Simulation summary

Hf$_{2}$N$_{3}$Nb(10-10) (space group P-3m1), t$_{film}$ = 5.5 Å / GGA-PBE / specific surface energy: 2.37 J m⁻²
Co2NiAl (space group I4/mmm), (100) surface, 3.5 Å film / GGA-PBEsol / specific surface energy: 2.44 J m⁻²
GeO$_{4}$Si(110) (space group C222$_{1}$), t$_{film}$ = 5.1 Å / GGA-PBE / specific surface energy: 0.56 J m⁻²
La$_{3}$Sn(111) (space group Pm-3m), t$_{film}$ = 11.7 Å / GGA-PBE / specific surface energy: 0.76 J m⁻²
Al$_{5}$As$_{4}$P(010) (space group Cm), t$_{film}$ = 4.0 Å / GGA-PBEsol / specific surface energy: 0.69 J m⁻²
Ga$_{2}$Li$_{3}$(0001) (space group R-3m), t$_{film}$ = 9.2 Å / r²SCAN+D3(BJ) / specific surface energy: 2.20 J m⁻²
CoPRe(010) (space group Pnma), t$_{film}$ = 5.7 Å / vdW-DF-C09 (remark: doubtful: it includes the strain energy of another functional's geometry) / specific surface energy: 2.98 J m⁻²
cubic Mg$_{2}$Si(110), t$_{film}$ = 8.9 Å / PBE+D3(BJ) (remark: doubtful: it includes the strain energy of another functional's geometry) / specific surface energy: 1.05 J m⁻²
zincblende InSb(110), t$_{film}$ = 6.8 Å / SevenNet-l3i5 (machine-learned potential) / specific surface energy: 0.31 J m⁻²
Co$_{2}$GeSi(001) (space group P2$_{1}$), t$_{film}$ = 17.8 Å / GGA-PBE (remark: doubtful: it includes the strain energy of another functional's geometry) / specific surface energy: 1.82 J m⁻²
GaLiS$_{2}$(10-10) (space group P-3m1), t$_{film}$ = 12.2 Å / PBE+D3(BJ) (remark: doubtful: it includes the strain energy of another functional's geometry) / specific surface energy: 0.81 J m⁻²
C$_{3}$Nb$_{2}$Ta(010) (space group Immm), t$_{film}$ = 6.7 Å / GGA-PBE / specific surface energy: 1.48 J m⁻²
Ag2ClBr (space group R-3m), (11-20) surface, 3.9 Å film / PBE+D3(BJ) / specific surface energy: 0.45 J m⁻²
Al$_{2}$GaInN$_{4}$(100) (space group I-4), t$_{film}$ = 11.5 Å / SevenNet-l3i5 (machine-learned potential) / specific surface energy: 2.38 J m⁻²
CdZnSe2 (space group P3m1), (11-20) surface, 6.2 Å film / GGA-PBE (remark: doubtful: it includes the strain energy of another functional's geometry) / specific surface energy: 0.31 J m⁻²
GaNbO$_{4}$(001) (space group C2/m), t$_{film}$ = 6.3 Å / GGA-PBEsol / specific surface energy: 0.67 J m⁻²